{"formula": "trigonal Zn2CdSe2Te", "sg": "P3m1", "xc": "DFT-PBEsol", "volume [Å³/atom]": 26.1}
{"formula": "monoclinic WK2O2F4", "sg": "C2/m", "xc": "DFT-r2SCAN", "computed smallest direct gap [eV]": 2.874}
{"formula": "TaVTi4Ga2", "sg": "I4/mmm", "xc": "DFT-PBEsol", "density of states within about 0.2 eV of the Fermi level [states/eV per atom]": 1.241, "spin polarisation near the Fermi level [%]": -8.97, "shear modulus (Hill average) [GPa]": 48.42, "Young's modulus (Hill average) [GPa]": 130.3, "elastic constant C11 [GPa]": 219.9, "elastic constant C12 [GPa]": 72.41}
{"formula": "rhombohedral iron(III) selenide", "sg": "R-3c", "xc": "PET-OMat-S (machine-learned potential)", "lowest optical phonon at the zone centre (negative if imaginary) [cm⁻¹]": 108.4}